With r2SCAN+rVV10, we obtain for C11H16O6 in P21 an effective mass of holes in the b direction of 2.5 m_e and a valence-band hole effective mass at an angle of 2° to c of 16 m_e.

Calculations on Ba2CdAsP in Cmc21 with r2SCAN+rVV10 yield a hole mass along the a-axis of 0.24 m_e, an effective mass of holes in the b direction of 0.88 m_e and a hole effective mass along c of 1.2 m_e.

Calculations on SrSc2O4 in C2/c with DFT (r2SCAN) yield a hole mass along the a-axis of 1.7 m_e, an effective mass of holes in the b direction of 3.0 m_e and a hole effective mass along c of 18 m_e.

With r2SCAN+rVV10, we obtain for C4H4O4Pb in P21/c an effective mass of holes in the b direction of 1.9 m_e, a hole effective mass mh* at 2° from the (100) normal of 3.4 m_e and a valence-band hole effective mass at an angle of 2° to c of 9.1 m_e.

With r2SCAN+rVV10, we obtain for C34H22F4 in P-1 an effective mass of holes at an angle of 5° to [01−1] of 0.64 m_e, an effective mass of holes at an angle of 4° to [1−10] of 4.2 m_e and an effective mass of holes at an angle of 15° to [111] of 7.7 m_e.

With DFT (r2SCAN), we obtain for Cd2OS in Cm an effective mass of holes in the b direction of 0.33 m_e, an effective mass of holes at 4° to the ab-plane normal of 3.8 m_e and a mh at 4° to [100] of 17 m_e.

Calculations on IrSbBr6 in C2 with r2SCAN+rVV10 yield an effective mass of holes at an angle of 12° to [101] of 1.2 m_e, an effective mass of holes at an angle of 14° to [10−1] of 2.2 m_e and an effective mass of holes in the b direction of 2.7 m_e.

Calculations on SrHgSiS4 in Ama2 with r2SCAN+rVV10 yield an effective mass of holes in the b direction of 0.34 m_e, a hole effective mass along c of 0.95 m_e and a hole mass along the a-axis of 2.8 m_e.

Calculations on Ti2FePtSb2 in I-42d with DFT (r2SCAN) yield a basal-plane hole effective mass of 1.4 m_e and a hole effective mass along c of 3.4 m_e.

With r2SCAN+U, we obtain for CaLa2CoO6 in P-1 an effective mass of holes at 17° to the b-axis of 2.3 m_e, a hole effective mass mh* at 18° from the (100) normal of 4.6 m_e and an effective mass of holes at 2° to the ab-plane normal of 22 m_e.

Calculations on CrS2IO8 in C2/m with r2SCAN+U yield an effective mass of holes in the b direction of 2.0 m_e and a hole mass along the a-axis of 11 m_e.

With r2SCAN+rVV10, we obtain for Cs2KSn2Cl7 in I4/mmm a basal-plane hole effective mass of 0.17 m_e.

With r2SCAN+rVV10, we obtain for α-Li2Te2O5 a valence-band hole effective mass at an angle of 5° to c of 2.8 m_e, an effective mass of holes in the b direction of 5.5 m_e and a hole effective mass mh* at 5° from the (100) normal of 29 m_e.

Calculations on NaBaScCl6 in P-31c with r2SCAN+rVV10 yield a basal-plane hole effective mass of 14 m_e and a hole effective mass along c of 5.2 m_e.

With r2SCAN+rVV10, we obtain for Np2Br3Cl3 in P-6 a hole effective mass along c of 46 m_e.

Calculations on PbTcBr6 in C2/m with r2SCAN+rVV10 yield a valence-band hole effective mass at an angle of 3° to c of 0.77 m_e, an effective mass of holes in the b direction of 3.1 m_e and a hole effective mass mh* at 3° from the (100) normal of 19 m_e.